formula  symmetry  theory  linear dichroism at the P 1s absorption edge [Mb]  E_CBM − E_peak for the first P K-edge XANES peak (BSE) [eV]
PClF2  P21/m  BSE on r2SCAN  1.902  5.6